With HSEsol, we obtain for FeIrCo4 [Pmmm] (remark: not the ground state) a calculated bandgap energy of 0.0 eV.

Calculations on the (0 1 0) VWMo2Si8 surface [Cmm2] (slab thickness = 11.7 Å) with HISS+SOC yield a calculated bandgap energy of 0.0 eV.

With DFT (PBEsol), we obtain for MnCo2Ga3 [P4/mmm] a calculated bandgap energy of 0.0 eV.

Calculations on the (110) surface of MnAgAl2 [P4/mmm] (3.9 Å film) with hybrid DFT (HSE06) yield a calculated bandgap energy of 0.0 eV.